Simulation summary

monoclinic AgPd8Fe2(100) [C2/m], film 13.2 angstroms in thickness by HSE06 (remark: doubtful: it includes the strain energy of another functional's geometry) => specific surface energy 1.69 J/m2
NiPtFeMo, film with its surfaces parallel to the (100) planes, ~7 Å thick, outermost Fe replaced by Ru by optPBE-vdW (remark: doubtful) => theoretical E_gap 0.00 eV
tetragonal Cu12Pt3Rh [P4/mmm], nickel substitutional on copper (site 3 of 5), with 8.33% nickel by rMGGAC => D(E) averaged from about 0.4 eV below to about 0.4 eV above EF 0.714 states/eV per atom
zeta-Fe2N-type W2C, vanadium substitutional on tungsten, 1 in every 16 substituted by r2SCAN => D(E) averaged from about 0.4 eV below to about 0.4 eV above EF 0.463 states/eV per atom
trigonal Al2Pt2MgCa [P-3m1] by LDA => D(E) averaged from about 0.2 eV below to about 0.2 eV above EF 0.402 states/eV per atom
orthorhombic ordered ScSe0.8S0.2(010) [Immm], film 8.0 angstroms in thickness by HSE06 (remark: doubtful: it includes the strain energy of another functional's geometry) => specific surface energy 0.40 J/m2
NiPtSn [P21/m] by LDA => D(E) averaged from about 0.4 eV below to about 0.4 eV above EF 0.622 states/eV per atom
rhombohedral Zr2Mg3 [R-3m] by SevenNet-0 (machine-learned potential) => Voigt–Reuss–Hill shear modulus 13.64 GPa, E_VRH 37.55 GPa, C11 70.54 GPa, C12 44.46 GPa, C13 34.98 GPa, C33 86.34 GPa
orthorhombic Ga2Mg5Ca [Immm] by SevenNet-0 (machine-learned potential) (remark: doubtful: it relaxed to a cell whose proportions differ from the given one's by over 8%) => lowest zone-centre optic mode frequency (negative when imaginary) 76.77 cm⁻¹
tetragonal Ga2Mo2Ti(100) [P4/mbm], film 6.7 angstroms in thickness by LDA (remark: doubtful: it includes the strain energy of another functional's geometry) => specific surface energy 2.96 J/m2
monoclinic NiRu4Si5(100) [C2/m], film 17.6 angstroms in thickness by TM => work function φ 4.87 eV
rhombohedral Ag3K3SbAs [R3m] by vdW-DF3-opt2 => mixing energy relative to K3Ag3Sb2 and K3Ag3As2 in the R-3m structure 3.712 meV per atom